DFT results

[r2SCAN+rVV10] parallel-plate capacitor of wurtzite-type Zn0.67Mg0.33O(0001) with both Mo(110) plates grounded, 8 cation planes thick, ordered alloy with zigzag chains of the rarer cation, bcc Mo strained to fit the film, single domain, at the interface that the polarization points away from (remark: not checked against measurements; the electrode is strained by up to 5.3%; an interface reacted): density of atomic contacts across the interface between film-side O and electrode-side Mo = 23.3 per nm², minimum O(film)–Mo(electrode) interatomic distance d_min = 2.07 Å, ⟨d⟩ of O(film)–Mo(electrode) contacts = 2.21 Å, density of atomic contacts across the interface between film-side Zn and electrode-side Mo = 18.4 per nm², minimum Zn(film)–Mo(electrode) interatomic distance d_min = 2.68 Å, ⟨d⟩ of Zn(film)–Mo(electrode) contacts = 3.01 Å